We ran r²SCAN+U on SrNi2V2O8 (R-3, rhombohedral) (at T = 300 K) and found that its median mean free path (MFP) of heat-conducting phonons is 3.0 nm and its thermal-conductivity-weighted median phonon lifetime is 1.4 ps.